Calculations on the (11-20) surface of CRhTi2 (space group R-3m) (8.9 Å film) with AM05 (remark: doubtful: it includes the strain energy of another functional's geometry) yield a γ_surf of 2.66 J/m².
Calculations on the (010) surface of Mg2Se3TeZn2 (space group Cm) (8.3 Å film) with MS1 (remark: doubtful: it includes the strain energy of another functional's geometry) yield a γ_surf of 0.38 J/m².
Calculations on the (100) surface of As4GaIn4N (space group I-4) (18.2 Å film) with mBEEF (remark: doubtful: it includes the strain energy of another functional's geometry) yield a γ_surf of 0.87 J/m².
With BEEF-vdW, we obtain for the (100) surface of Cu2InPd2Sn (space group I4mm) (7.5 Å film) (remark: doubtful: it includes the strain energy of another functional's geometry) a γ_surf of 0.93 J/m².
Calculations on the (101) surface of CaNi5Sc4 (space group P4/mmm) (12.4 Å film) with BEEF-vdW (remark: doubtful: it includes the strain energy of another functional's geometry) yield a γ_surf of 1.65 J/m².
Calculations on the (11-20) surface of Ba2Pt2Al (space group R-3m) (4.4 Å film) with hybrid DFT (HSE06) (remark: doubtful: it includes the strain energy of another functional's geometry) yield a γ_surf of 0.60 J/m².
With DFT (PBEsol), we obtain for the (11-20) surface of HgZn3Se4 (space group P3m1) (6.1 Å film) a γ_surf of 0.30 J/m².
Calculations on the (110) surface of Sc4SeTe4 (space group C2/m) (15.1 Å film) with DFT (LDA) (remark: doubtful: it includes the strain energy of another functional's geometry) yield a γ_surf of 1.09 J/m².
Calculations on the (11-20) surface of BaCa4Sr2 (space group P3m1) (10.0 Å film) with HISS (remark: doubtful: it includes the strain energy of another functional's geometry) yield a γ_surf of 0.40 J/m².
With DFT (r2SCAN), we obtain for the (11-20) surface of Al2LaMgPt4 (space group R-3m) (10.7 Å film) a γ_surf of 1.39 J/m².
Calculations on the (100) surface of AlCoLa (space group Pbcm) (11.1 Å film) with DFT (PBEsol) yield a γ_surf of 0.78 J/m².
Calculations on the (110) surface of VMn2Zn (space group P4/mmm) (6.2 Å film) with SevenNet-l3i5 (machine-learned potential) yield a γ_surf of 2.13 J/m².
With hybrid DFT (HSE06), we obtain for the (100) surface of CaCu2GeS4 (space group I-42m) (5.8 Å film) a γ_surf of 0.62 J/m².
With DFT (LDA), we obtain for the (100) surface of Co7Cu (space group Imm2) (4.9 Å film) (remark: doubtful: it includes the strain energy of another functional's geometry) a γ_surf of 3.45 J/m².
Calculations on the (110) surface of Rh5ScTi4 (space group P4/mmm) (8.4 Å film) with DFT (PBEsol) yield a γ_surf of 2.00 J/m².
Calculations on the (100) surface of As3Pd4Sr2 (space group I-4m2) (8.5 Å film) with DFT (PBEsol) yield a γ_surf of 1.12 J/m².
With MACE-MPA-0 (machine-learned potential), we obtain for the (10-10) surface of D019 Ir3W (9.5 Å film) a γ_surf of 2.94 J/m².
With DFT (PBEsol), we obtain for the (001) surface of Ag2BaHfSe4 (space group I222) (12.7 Å film) a γ_surf of 0.25 J/m².
With DFT (PBEsol), we obtain for the (100) surface of Au2BaBiIn (space group I-4m2) (7.0 Å film) a γ_surf of 0.65 J/m².
With hybrid DFT (HSE06), we obtain for the (11-20) surface of BaLaZn2Si2 (space group P-3m1) (4.2 Å film) (remark: doubtful: it includes the strain energy of another functional's geometry) a γ_surf of 0.98 J/m².
With HISS, we obtain for the (10-10) surface of scandium monosulphide (space group P6_3/mmc) (12.3 Å film) (remark: doubtful: it includes the strain energy of another functional's geometry) a γ_surf of 0.94 J/m².
With AM05, we obtain for the (101) surface of Ag3Te2 (space group P-42_1m) (8.3 Å film) (remark: doubtful: it includes the strain energy of another functional's geometry) a γ_surf of 0.28 J/m².
With DFT (PBEsol), we obtain for the (001) surface of SrCuGe (space group P213) (6.5 Å film) a γ_surf of 0.87 J/m².
With DFT (PBEsol), we obtain for the (11-20) surface of Co2La6Rh (space group P-31m) (3.5 Å film) a γ_surf of 0.96 J/m².